| compound | case | functional | remark | Gibbs energy of reaction at 25 °C [kJ/mol] |
|---|---|---|---|---|
| aq. reaction producing H₂ + GeH(OH)₂(GeH₃) from H₂O + GeH₂(OH)(GeH₃) | un-ionized molecules at 1 M in pure water, without explicit solvation | r²SCAN-D4/SMD//B3LYP-D4 | checked against only a few measurements | -26.6 |
| aq. reaction producing Si(OH)(OCH₃)(OSiH₃)₂ + SiH₃(OH) from Si(OCH₃)(OSiH₃)₃ + H₂O | un-ionized molecules at 1 M in pure water, without explicit solvation | DLPNO-CCSD(T)/CBS//B3LYP-D4 plus ωB97M-V/SMD solvation | checked against only a few measurements | 7.6 |